crystal & space group & method & remark & result \\
\hline
GaAl4N2P3 & I-4m2 & rSCAN & doubtful: the gap is so narrow that the bands may be inverted & hole effective mass (harmonic mean over directions) 0.309 m_0 \\
monoclinic ZnSrBaTeO6 & #8 & r²SCAN & doubtful: two programs disagree under PBEsol & hole effective mass (harmonic mean over directions) 1.317 m_0 \\
ZrHf2SSe5 & P3m1 & r2SCAN+rVV10 & - & hole effective mass (harmonic mean over directions) 0.284 m_0 \\
cubic OsNbAs & #216 & revTPSS & doubtful: the gap is so narrow that the bands may be inverted & hole effective mass (harmonic mean over directions) 0.492 m_0 \\
InAl2GaO6 & Cm & r²SCAN & - & hole effective mass (harmonic mean over directions) 2.766 m_0; max. Γ phonon freq. (computed cell) 772.3 cm⁻¹; enthalpy of mixing ΔH_mix from the Cm end members InAl3O6 and InGa3O6 8.313 meV per atom \\
H2AsPZrO6 & P3 & LDA & - & hole effective mass (harmonic mean over directions) 1.463 m_0; polycrystalline shear modulus in the Voigt-Reuss-Hill approximation 25.12 GPa; polycrystalline Young's modulus (Hill) 58.35 GPa; max. Γ phonon freq. (computed cell) 2448 cm⁻¹; enthalpy of mixing ΔH_mix from the P-3 end members H2P2ZrO6 and H2As2ZrO6 4.237 meV per atom; Poisson's ratio νH in the Hill approximation 0.161 \\
rhombohedral InKC2O6 & #148 & vdW-DF2 & doubtful & hole effective mass (harmonic mean over directions) 4.209 m_0 \\
orthorhombic Zr2BiNaO6 & #44 & r²SCAN & - & hole effective mass (harmonic mean over directions) 1.734 m_0 \\
cubic FeMg2H6 & #225 & r²SCAN & doubtful & hole effective mass (harmonic mean over directions) 6.893 m_0 \\
CsK3Ag2As2 & Pm & PBEsol & doubtful & hole effective mass (harmonic mean over directions) 3.141 m_0 \\
Cs2SeI4 & I4/mmm & r2SCAN+D4 & doubtful & hole effective mass (harmonic mean over directions) 4.763 m_0 \\
orthorhombic Li4Br2IClF4 & #38 & r2SCAN+SOC & - & hole effective mass (harmonic mean over directions) 1.106 m_0 \\
trigonal AlSiO3 & #162 & HISS & - & hole effective mass (harmonic mean over directions) 0.816 m_0; polycrystalline shear modulus in the Voigt-Reuss-Hill approximation 102.7 GPa; polycrystalline Young's modulus (Hill) 258.1 GPa; elastic stiffness constant C11 404.8 GPa; elastic stiffness constant C12 105.8 GPa; elastic stiffness constant C13 80.95 GPa \\
triclinic PtGe3S4Se2Te2 & #1 & HSE06+D3(BJ) & doubtful & hole effective mass (harmonic mean over directions) 0.495 m_0 \\
cubic LiNaTe & #216 & AK13 & - & hole effective mass (harmonic mean over directions) 1.076 m_0 \\
tetragonal K2Fr2OI2 & #139 & HSE06 & doubtful & hole effective mass (harmonic mean over directions) 2.969 m_0 \\
rhombohedral HgPb4S5 & #166 & PBEsol & - & hole effective mass (harmonic mean over directions) 0.334 m_0 \\
rhombohedral HfMgF6 & #148 & r²SCAN & doubtful & hole effective mass (harmonic mean over directions) 3.440 m_0 \\
CdZn3Se2STe & Cm & LAK & - & hole effective mass (harmonic mean over directions) 0.340 m_0 \\
Rb2HfCl4Br2 & I4/m & PBEsol & doubtful & hole effective mass (harmonic mean over directions) 1.857 m_0 \\
tetragonal ZnCu2I4 & #111 & PBEsol & - & hole effective mass (harmonic mean over directions) 0.537 m_0; polycrystalline shear modulus in the Voigt-Reuss-Hill approximation 13.73 GPa; polycrystalline Young's modulus (Hill) 35.40 GPa; elastic stiffness constant C11 39.30 GPa; elastic stiffness constant C12 21.54 GPa; elastic stiffness constant C13 22.94 GPa \\
monoclinic ThMgRb2Se4 & #10 & r2SCAN+D3(BJ)+SOC & - & hole effective mass (harmonic mean over directions) 0.762 m_0 \\
tetragonal Cs2AsCl5 & #107 & PBEsol & doubtful & hole effective mass (harmonic mean over directions) 2.455 m_0 \\
tetragonal Au2K3Br & #123 & r²SCAN & - & hole effective mass (harmonic mean over directions) 0.264 m_0 \\